Calculated properties

Within revM06, ordered Cs1.5Rb0.5CaH4 in Amm2 (remark: doubtful: it includes the strain energy of another functional's geometry) is found to have a ΔH_mix relative to Cs2CaH4 (I4/mmm) and Rb2CaH4 (I4/mmm) of 3.416 meV per atom.